Simulation summary

Ti-O bond breaking by H2O in the water-solvated Ti(OH)3-OTi(OH)3 cluster model of TiO2, without additional explicit water molecules, etchant 1 mol L⁻¹, hydrolysis route | ωB97M-V/SMD//B3LYP-D4 (remark: this method missed its lab check; includes the metal's uptake of water; the metal may hold too few waters; forms with a further bridge, which can be much lower, were left out) | reactant-complex free energy at 25 °C, referenced to the free reactants 4.6 kJ/mol | relative Gibbs free energy of the Ti–O cleavage TS at 25 °C (separated reactants = 0) 45.8 kJ/mol | product-complex free energy at 25 °C, referenced to the free reactants 34.1 kJ/mol
Sc-N hydrolysis step in acidic wet etching of ScN (modeled by the ScF2(H2O)-NHSc(OH)2(H2O) cluster) with aqueous H3O⁺, with 3 extra water molecules treated explicitly, 1 mol L⁻¹ etchant, via hydrolysis | r2SCAN-D4/SMD//B3LYP-D4 (remark: this method missed its lab check; includes the metal's uptake of water; the metal may hold too few waters; forms with a further bridge, which can be much lower, were left out) | reactant-complex free energy at 25 °C, referenced to the free reactants -122.6 kJ/mol | transition-state Gibbs energy measured from the separated reactants, for breaking of the Sc-N bond and transfer of H, 25 °C -75.7 kJ/mol | product-complex free energy at 25 °C, referenced to the free reactants -173.4 kJ/mol
wet-etch step in which F⁻, with NH4⁺ present, breaks the Si-Si bond of SiH2-Si on an edge of a ten-atom silicon cluster terminated by H (cluster model of the (100) Si face), in aqueous solution, associative reaction path, 1 M etchant as a preformed complex, 3 added explicit waters | r2SCAN-D4/SMD//B3LYP-D4 (remark: this method missed its lab check) | reactant-complex free energy at 25 °C, referenced to the free reactants 28.4 kJ/mol | Gibbs energy of activation Δ‡G for TS1 measured from the isolated reactants (formation of the Si-F bond, 25 °C) 59.8 kJ/mol | G(first intermediate, adduct) − G(separated reactants) at 25 °C 54.5 kJ/mol | ΔG(separated reactants → TS2) for Si–Si bond cleavage at 25 °C 99.2 kJ/mol | G(INT2) − G(separated reactants) at 25 °C (bond broken, new group on the center) 80.8 kJ/mol | ΔG(TS3) vs. separated reactants (Si–O formation, H transfer, 25 °C) 92.0 kJ/mol
Si–N scission of a water-solvated silicon nitride cluster (SiF3-NHSi(NH2)3) by HF in combination with the H3O⁺ cation, associative reaction path, 1 M etchant as a preformed complex, 3 added explicit waters | r2SCAN-D4/SMD//B3LYP-D4 (remark: this method missed its lab check) | reactant-complex free energy at 25 °C, referenced to the free reactants -28.9 kJ/mol | Gibbs energy change at 25 °C on going from the separated reactants to transition state 1 (Si-F formation accompanied by 2 H transfers) -23.8 kJ/mol | G(first intermediate, adduct) − G(separated reactants) at 25 °C -77.8 kJ/mol | Gibbs free energy of the second transition state (H transfer) relative to the separated reactants at 25 °C -45.5 kJ/mol | Gibbs free energy change from the separated reactants to the second intermediate, an adduct, at 25 °C -59.2 kJ/mol | Gibbs energy of the third activated complex (Si-O bond forming) minus the summed Gibbs energies of the individual reactants at 25 °C -48.5 kJ/mol